DFT results

In<sub>2</sub>GaAlSb<sub>4</sub> (#25) (-1.5% strain applied along the [010] axis) was studied in r²SCAN, where its d<sub>max</sub> from Al to its first coordination shell equals 2.691 Å and its mean strain normal to the load axis equals 0.379 %.

Within PBE, Lu<sub>4</sub>AlNbO<sub>10</sub> (#9) (+4.5% (001) biaxial strain) is found to have a d<sub>max</sub> from Al to its first coordination shell of 1.832 Å and a (001) out-of-plane strain of -2.099 %.

Within r²SCAN, η2-AlCu (#12) (+1.5% strain applied along the [001] axis) is found to have a d<sub>max</sub> from Al to its first coordination shell of 3.090 Å and a mean strain normal to the load axis of -0.337 %.

YScAl<sub>2</sub>N<sub>4</sub> (#25) (-2.25% (100) biaxial strain) was studied in PBE, where its d<sub>max</sub> from Al to its first coordination shell equals 2.251 Å and its (100) out-of-plane strain equals 0.985 %.

Al2O3 (Pna21) (+1.2% biaxial strain in the (010) plane) was studied in r²SCAN, where its d<sub>max</sub> from Al to its first coordination shell equals 2.258 Å and its (010) out-of-plane strain equals -0.917 %.

Within PBE, Ag6AlSb (Pmm2) (+2% uniaxial strain along [010]) is found to have a d<sub>max</sub> from Al to its first coordination shell of 3.080 Å and a mean strain normal to the load axis of -0.858 %.

AgAuCu3Al5 (Cm) (-3% biaxial strain in the (100) plane) was studied in PBE, where its d<sub>max</sub> from Al to its first coordination shell equals 3.183 Å and its (100) out-of-plane strain equals 2.350 %.

aluminium orthophosphate (#4) (-1.5% (010) biaxial strain) was studied in PBE, where its d<sub>max</sub> from Al to its first coordination shell equals 1.757 Å and its (010) out-of-plane strain equals 0.131 %.

In<sub>3</sub>Al<sub>2</sub>P<sub>3</sub>As<sub>2</sub> (#8) (+0.75% (001) biaxial strain) was studied in PBEsol, where its d<sub>max</sub> from Al to its first coordination shell equals 2.464 Å and its (001) out-of-plane strain equals -0.671 %.

Within LDA, Ta4NiAl11 (C222) (-2% biaxial strain in the (001) plane) is found to have a d<sub>max</sub> from Al to its first coordination shell of 2.843 Å and a (001) out-of-plane strain of 0.715 %.

Ti3Al5 (Pmmm) (+3% biaxial strain in the (010) plane) was studied in PBEsol, where its d<sub>max</sub> from Al to its first coordination shell equals 2.943 Å and its (010) out-of-plane strain equals -2.283 %.

Within PBE, NiCu2Al (Cmmm) is found to have a d<sub>max</sub> from Al to its first coordination shell of 2.716 Å.

Within PBE, Li<sub>2</sub>AgAl<sub>3</sub>O<sub>6</sub> (#12) (-1.6% (001) biaxial strain) is found to have a d<sub>max</sub> from Al to its first coordination shell of 2.040 Å and a (001) out-of-plane strain of 1.418 %.

Li<sub>2</sub>NiAlO<sub>4</sub> (#12) (+1.5% (001) biaxial strain) was studied in PBEsol, where its d<sub>max</sub> from Al to its first coordination shell equals 1.942 Å and its (001) out-of-plane strain equals -0.871 %.

In<sub>3</sub>Al<sub>3</sub>Sb<sub>3</sub>PAs<sub>2</sub> (#8) (pressurized to 0.5 GPa) was studied in PBEsol, where its d<sub>max</sub> from Al to its first coordination shell equals 2.680 Å and its volume change equals -0.901 %.

Within PBEsol, Al<sub>3</sub>PAs<sub>2</sub> (#44) (-2% strain applied along the [010] axis) is found to have a d<sub>max</sub> from Al to its first coordination shell of 2.445 Å and a mean strain normal to the load axis of 0.512 %.